Computed values

When the band of the antisymmetric Si-H stretch of SiH2 bonded to C and Si (one mode per cell) at the reacting site before the step SiH2CH3* → SiH* + CH4(g) (at two bonded surface atoms (Si-SiH2CH3 and Si-H)) on otherwise hydrogen-covered silicon (110) face (1.3 nm² cell) is calculated with rev-vdW-DF2, the average length of the stretching bonds is 1.497 angstrom.

We ran rev-vdW-DF2 on the band of the antisymmetric Si-O stretch of O bonded to two Si (one mode per cell) at the reacting site after the step O-H* + SiMe3Cl → O-SiMe2Cl* + CH4 on α-cristobalite SiO2(101) with 4.9 single silanols per nm² (1.6 nm² cell) (remark: the product may have lower forms) and found that its average length of the stretching bonds is 1.635 angstrom.